- scotlandite (lead sulfite): r2SCAN meta-GGA bulk over shear modulus 2.44, longitudinal sound speed 3.81 km/s, transverse sound speed 1.96 km/s, mean sound speed 2.20 km/s, Debye temperature 267 K, minimum lattice thermal conductivity 0.72 W/(m K)
- Al2Ga2LaY in P-3m1, trigonal: r2SCAN meta-GGA electrons per atom (filled shells, Ga 4s) 1.0, band centre from the Fermi level (filled shells, Ga 4s) -6.88 eV, electrons per atom (filled shells, Ga 4p) 2.5, band centre from the Fermi level (filled shells, Ga 4p) -2.30 eV, electrons per atom (filled shells, Al 3p) 2.2, band centre from the Fermi level (filled shells, Al 3p) -2.53 eV
- AlO8RuSr4 in Cmmm, orthorhombic: r2SCAN meta-GGA elastic constant (C11) 244 GPa, elastic constant (C12) 84.6 GPa, elastic constant (C13) 67.9 GPa, elastic constant (C22) 250 GPa, elastic constant (C23) 84.2 GPa, elastic constant (C33) 243 GPa
- GdTeI in Pmmn, 155Gd Mössbauer spectrum: r²SCAN+rVV10 isomer shift against a source in SmPd3 (Gd) 0.54 mm/s, quadrupole coupling (Gd) 1.36 mm/s, field gradient Vzz (Gd) 3.10 ×10²¹ V/m², field gradient's asymmetry (Gd) 0.12